DFT results

an O vacancy with added NH near the interface of monoclinic HfO2(001) on amorphous SiO2, 6.2 Å into the amorphous SiO2 from interface 1 / HISS (remark: one site in one model; includes a wider rearrangement of the stack; not checked against measurements) / passivation reaction energy (negative if exothermic) exchanging atoms with N2 molecules and H2 molecules (Fermi level at mid-gap of monoclinic HfO2): -0.41 eV / passivation reaction energy (negative if exothermic) from NH3, releasing H2 (Fermi level at mid-gap of monoclinic HfO2): 0.82 eV
an O vacancy with added NH near the interface of amorphous HfO2 on amorphous InGa3Zn2O8, 0.7 Å into the amorphous InGa3Zn2O8 from interface 1 / HSE06 (remark: one site in one model; a nearby site is lower; a lower state of another sort isn't counted; a lower structure may be missing; the passivant doesn't stay bonded at the defect; the defect moves or rebonds away from this site; includes a wider rearrangement of the stack; not checked against measurements) / defect passivation energy versus isolated N$_2$ and H$_2$ molecules, negative if exothermic, E$_F$ at mid-gap of amorphous InGa$_3$Zn$_2$O$_8$: -2.74 eV / passivation energy by reaction with NH$_3$ and release of H$_2$, negative if exothermic, Fermi level at midgap of amorphous InGa$_3$Zn$_2$O$_8$: -1.63 eV
O vacancy with added NH near the interface of Al2O3 on GaN(0001), 0.8 Å into the amorphous Al2O3 from interface 1, the Ga face, (0001), of GaN against Al2O3 / HISS (remark: one site in one model; a lower structure may be missing; not checked against measurements) / energy of the passivation reaction with N$_2$ and H$_2$ molecules as atom reservoirs, Fermi level at the mid-gap of GaN, exothermic < 0: -2.13 eV / passivation reaction energy (negative if exothermic) from NH3, releasing H2 (Fermi level at mid-gap of GaN): -0.91 eV
a Ga dangling bond (backed by three N) with added NH2 near the interface of Al2SiO5 on GaN(0001), 0.8 Å into the GaN from interface 1, the Ga face, (0001), of GaN against Al2SiO5 / r2SCAN (remark: one site in one model; the site was built around H, so may be tight; a lower structure may be missing; the passivant also bonds to other atoms; its depth differs with its charge; not checked against measurements) / energy of the passivation reaction with N$_2$ and H$_2$ molecules as atom reservoirs, Fermi level at the mid-gap of GaN, exothermic < 0: -0.27 eV / passivation energy E$_{pass}$ (NH$_3$ in, 1/2 H$_2$ out, negative = exothermic) at midgap Fermi level of GaN: 0.72 eV
single oxygen vacancy with an added NH unit near the amorphous Al$_2$O$_3$/amorphous InGaZnO$_4$ heterointerface, 0.2 Å into the amorphous InGaZnO4 from interface 1 / HSE06 (remark: one site in one model; a lower structure may be missing; the passivant doesn't stay bonded at the defect; includes a wider rearrangement of the stack; an unsure charge correction; not checked against measurements) / defect passivation energy versus isolated N$_2$ and H$_2$ molecules, negative if exothermic, E$_F$ at mid-gap of amorphous InGaZnO$_4$: -0.43 eV / passivation energy by reaction with NH$_3$ and release of H$_2$, negative if exothermic, Fermi level at midgap of amorphous InGaZnO$_4$: 0.68 eV